Simulation summary

| crystal | space group | system | method | remark | result |
|---|---|---|---|---|---|
| In2Ga2Al3As7 | R3m | - | PET-OMat-S (machine-learned potential) | - | polycrystalline shear modulus in the Voigt-Reuss-Hill approximation 33.14 GPa; Hill Young's modulus EH 83.62 GPa; elastic stiffness coefficient c11 107.8 GPa; elastic stiffness coefficient c12 36.85 GPa; elastic stiffness coefficient c13 29.31 GPa; elastic stiffness coefficient c33 120.0 GPa |
| NbTi2Ru3 | P4/mmm | - | DFT (PBEsol) | - | formation enthalpy -0.57 eV atom⁻¹ |
| Ti3Mo3IrAl | R3 | - | DFT (r2SCAN) | - | density of states within about 0.2 eV of the Fermi energy 0.688 states/eV per atom |
| monoclinic ordered Sn0.25Ge0.125Si0.625 | Pm | - | DFT (PBEsol) | - | polycrystalline shear modulus in the Voigt-Reuss-Hill approximation 41.17 GPa; Hill Young's modulus EH 103.3 GPa; Poisson's ratio νH in the Hill approximation 0.254; Vickers hardness predicted by an empirical model 6.216 GPa; longitudinal wave speed cL in a polycrystal 5.622 km/s; S-wave velocity of the polycrystalline material 3.227 km/s |
| rhombohedral CaHOF | R3m | under biaxial strain of -0.8% in the (0001) plane | WC | - | atomic volume 13.2 Å^3/atom |
| Cd4BeSeTe4 | R3m | - | PET-OMat-S (machine-learned potential) | - | frequency of the lowest Γ-point optical mode (negative values denote imaginary frequencies) 21.91 cm-1 |
| rhombohedral Pd4Mo | R-3m | - | hybrid DFT (HSE06) | doubtful: it includes the strain energy of another functional's geometry | formation enthalpy 0.02 eV atom⁻¹ |
| orthorhombic TiWSi2O8 | Imm2 | - | rVV10 | doubtful: it includes the strain energy of another functional's geometry | formation enthalpy -2.56 eV atom⁻¹ |
| Cd2HgZnTe4 | Pmm2 | - | DFT (LDA) | - | formation enthalpy -0.32 eV atom⁻¹ |
| YPd | Cmcm | +2.4% uniaxial strain along [010], other dimensions held | HSE03 | - | density of states within about 0.2 eV of the Fermi energy 0.609 states/eV per atom; mean magnitude of the group velocity on the Fermi surface 5.109 10⁵ m/s; E_strained − E_unstrained 5.110 meV/atom; σ (uniaxial, tension positive) 2.862 GPa |
| tetragonal Sc4TiO4 | I4/m | in the unit cell of Sc4TiN4 | DFT (r2SCAN) | doubtful | phonon contribution to the basal-plane electrical resistivity at 300 K 111.1 μΩ-cm; phonon contribution to the c-axis resistivity at 300 K 258.7 μΩ-cm; electron-phonon interaction constant lambda 1.268; average distance an electron travels between collisions at 300 K 1.244 nm |
| orthorhombic ordered In0.6Ga0.4P0.8As0.2 | Imm2 | under biaxial strain of -1.5% in the (001) plane | r2SCAN+rVV10 | - | atomic volume 23.4 Å^3/atom |
| tetragonal Li2TlGaS4 | I-4 | - | hybrid DFT (HSE06) | - | calculated Eg 2.82 eV |
| Y6Hg2AlIn3 | I4mm | - | DFT (PBEsol) | - | atomic volume 24.8 Å^3/atom |
| tetragonal CaPd2PSb | I4mm | - | DFT (r2SCAN) | - | density of states within about 0.2 eV of the Fermi energy 0.358 states/eV per atom; direction-averaged Drude plasma frequency 4.817 eV; in-plane Drude plasma frequency 4.401 eV; c-axis unscreened plasma energy 5.556 eV; bulk resistivity × MFP, directional mean 15.20 10⁻¹⁶ Ω m²; in-plane ρλ product 17.61 10⁻¹⁶ Ω m² |
| tetragonal CuAg2In | I4/mmm | - | DFT (LDA) | - | density of states within about 0.2 eV of the Fermi energy 0.286 states/eV per atom; mean magnitude of the group velocity on the Fermi surface 12.20 10⁵ m/s |
| BaSr4O5 | C2/m | - | PBE0-1/3 | - | calculated lowest direct band-gap energy E_dir 5.926 eV |
| trigonal ordered Cd0.75Hg0.25S | P3m1 | - | hybrid DFT (HSE06) | - | calculated Eg 1.54 eV |
| rhombohedral InGa5AlP7 | R3m | - | DFT (r2SCAN) | - | frequency of the lowest Γ-point optical mode (negative values denote imaginary frequencies) 41.35 cm-1 |
| hexagonal Ag2CoSn | P63/mmc | - | DFT (r2SCAN) | doubtful | maximum atom-resolved spin moment 1.532 Bohr magnetons |
| Ta9SnPb2 | C2/m | - | DFT (r2SCAN) | - | incompressibility 181 GPa |
| Nb2Rh4ZnHg | Cmmm | - | hybrid DFT (HSE06) | - | atomic volume 15.1 Å^3/atom |
| tetragonal LaRu2Al2 | I4/mmm | - | r2SCAN+SOC | - | density of states within about 0.2 eV of the Fermi energy 0.523 states/eV per atom |
| cubic TiCo3B | Pm-3m | in the unit cell of ZrCo3B | DFT (PBEsol) | - | density of states within about 0.2 eV of the Fermi energy 0.336 states/eV per atom; maximum atom-resolved spin moment 0.000 Bohr magnetons |